Relaxed structures from a DFT study of Be on In's site next to a vacancy of P in InP (F-43m)

They can include metastable forms, forms that only their symmetry keeps from distorting, and reference structures, such as a clean host or a free molecule. Many lattices were held, and may come from another functional. Learned potentials proposed many of the starting structures, and made any amorphous part.

A supercell with the defect (1 Be, 107 In and 107 P atoms), relaxed in r2SCAN:
215
Lattice="0 0 17.7201 0 17.7203 0 -17.7203 0 0" pbc="T T T"
In -5.902 0.002 0.002
In -8.874 2.939 0.008
In -11.919 5.792 0.027
In -5.924 5.904 -0.001
In -8.898 8.838 0.013
In -14.764 8.856 0.001
In -17.705 11.826 0.009
In -11.825 11.829 0.007
In -5.883 11.853 0.015
In -8.878 14.777 0.008
In -2.83 14.879 0.029
In -17.389 0.389 0.131
In -15.15 2.631 0.129
In -14.758 14.849 0.088
In -11.894 17.713 0.089
P -13.468 4.233 1.421
P -1.507 4.46 1.417
P -1.274 16.427 1.424
P -10.34 1.462 1.487
P -4.42 1.48 1.475
P -7.391 4.421 1.478
P -10.398 7.318 1.46
P -16.246 7.378 1.474
P -4.445 7.397 1.464
P -13.287 10.33 1.477
P -1.47 10.344 1.477
P -7.398 10.352 1.464
P -16.229 13.296 1.486
P -10.364 13.316 1.491
P -4.361 13.353 1.458
P -7.379 16.242 1.477
P -13.435 16.389 1.671
In -11.918 2.854 2.938
In -5.905 2.949 2.949
In -14.752 5.869 2.901
In -8.902 5.87 2.949
In -11.817 8.841 2.947
In -17.715 8.863 2.949
In -5.924 8.875 2.949
In -11.856 14.809 2.948
In -5.887 14.772 2.945
In -17.618 14.872 2.941
In -2.915 17.706 2.906
In -0.139 3.099 3.03
In -2.978 5.929 2.951
In -14.758 11.813 2.954
In -8.873 11.83 2.954
In -2.918 11.854 2.95
In -8.861 17.707 2.958
Be -14.414 17.369 3.308
P -13.429 1.274 4.295
P -16.042 16.388 4.295
P -1.44 1.442 4.424
P -7.381 1.473 4.424
P -16.205 4.397 4.423
P -10.409 4.371 4.389
P -4.424 4.425 4.426
P -13.303 7.352 4.407
P -7.403 7.366 4.408
P -1.47 7.375 4.423
P -16.241 10.337 4.427
P -10.338 10.324 4.419
P -4.415 10.354 4.409
P -13.283 13.286 4.434
P -7.368 13.291 4.421
P -1.414 13.359 4.388
P -10.335 16.234 4.437
P -4.398 16.254 4.408
In -11.841 0 5.878
In -14.743 2.828 5.858
In -8.887 2.945 5.877
In -2.944 2.95 5.901
In -11.824 5.881 5.891
In -5.92 5.902 5.897
In 0 5.894 5.902
In -14.765 8.847 5.887
In -8.864 8.848 5.9
In -2.955 8.863 5.895
In -17.714 11.839 5.886
In -11.811 11.804 5.902
In -5.899 11.812 5.905
In -14.765 14.799 5.871
In -8.854 14.759 5.902
In -2.923 14.775 5.89
In -17.593 17.702 5.862
In -5.892 17.717 5.888
P -13.311 4.38 7.334
P -1.424 16.263 7.333
P -16.233 1.471 7.415
P -10.355 1.467 7.365
P -4.42 1.471 7.374
P -7.403 4.418 7.363
P -1.474 4.423 7.383
P -16.24 7.373 7.375
P -10.349 7.366 7.37
P -4.436 7.382 7.367
P -13.291 10.321 7.375
P -7.382 10.331 7.376
P -1.471 10.351 7.364
P -16.229 13.311 7.36
P -10.327 13.277 7.381
P -4.412 13.3 7.369
P -13.278 16.232 7.387
P -7.369 16.242 7.374
In -5.921 2.946 8.847
In -14.765 5.87 8.837
In -17.718 8.871 8.85
In -14.762 11.817 8.845
In -17.712 14.774 8.846
In -8.863 17.713 8.847
In -2.921 17.712 8.833
In -11.824 2.947 8.85
In -0.001 2.953 8.873
In -8.867 5.898 8.855
In -2.963 5.908 8.852
In -11.819 8.845 8.859
In -5.903 8.86 8.857
In -8.853 11.807 8.866
In -2.944 11.822 8.859
In -11.803 14.756 8.86
In -5.892 14.766 8.86
In -14.747 17.702 8.873
P -13.285 1.474 10.345
P -7.392 1.471 10.342
P -1.475 1.47 10.338
P -16.24 4.425 10.343
P -10.347 4.42 10.335
P -4.446 4.429 10.325
P -13.302 7.363 10.33
P -7.39 7.383 10.33
P -1.484 7.396 10.324
P -16.241 10.346 10.341
P -10.341 10.329 10.336
P -4.428 10.344 10.332
P -13.287 13.282 10.338
P -7.376 13.293 10.339
P -1.466 13.302 10.334
P -16.243 16.24 10.341
P -10.326 16.237 10.34
P -4.41 16.25 10.33
In -17.705 0.008 11.823
In -11.803 -0.001 11.816
In -14.774 2.937 11.826
In -8.881 2.944 11.83
In -2.967 2.948 11.799
In -17.717 5.925 11.799
In -11.827 5.891 11.82
In -5.918 5.908 11.813
In -14.765 8.855 11.823
In -8.866 8.854 11.819
In -2.957 8.87 11.818
In -17.71 11.837 11.831
In -11.814 11.807 11.822
In -5.905 11.814 11.818
In -14.767 14.762 11.813
In -8.85 14.765 11.83
In -2.94 14.776 11.824
In -5.9 17.715 11.822
P -16.241 1.473 13.314
P -10.366 1.48 13.327
P -4.417 1.473 13.304
P -13.297 4.412 13.304
P -7.398 4.431 13.295
P -1.496 4.45 13.256
P -16.238 7.369 13.306
P -10.351 7.377 13.293
P -4.443 7.392 13.289
P -13.299 10.345 13.313
P -7.39 10.339 13.293
P -1.479 10.355 13.295
P -16.243 13.322 13.327
P -10.339 13.29 13.303
P -4.428 13.3 13.294
P -13.279 16.233 13.281
P -7.386 16.251 13.318
P -1.459 16.251 13.303
In -0.028 2.986 14.742
In -2.917 0.009 14.792
In -11.871 2.93 14.827
In -5.916 2.948 14.762
In -14.775 5.868 14.795
In -8.888 5.897 14.779
In -2.959 5.914 14.759
In -11.826 8.848 14.781
In -17.715 8.871 14.759
In -5.917 8.868 14.777
In -14.762 11.845 14.803
In -8.859 11.815 14.781
In -2.945 11.842 14.784
In -17.693 14.829 14.827
In -11.815 14.771 14.786
In -5.889 14.779 14.788
In -14.738 17.7 14.775
In -8.892 17.714 14.801
P -7.387 1.474 16.249
P -4.442 4.438 16.233
P -7.403 7.384 16.246
P -1.484 7.399 16.233
P -16.241 10.339 16.249
P -4.434 10.356 16.246
P -13.372 1.474 16.327
P -1.421 1.482 16.266
P -16.25 4.378 16.269
P -10.361 4.411 16.26
P -13.3 7.356 16.258
P -10.351 10.339 16.253
P -13.308 13.344 16.295
P -7.385 13.305 16.255
P -1.455 13.317 16.26
P -16.236 16.331 16.326
P -10.39 16.263 16.296
P -4.399 16.256 16.263
In -2.967 2.931 17.674
In -17.7 5.924 17.677
In -2.955 8.878 17.718
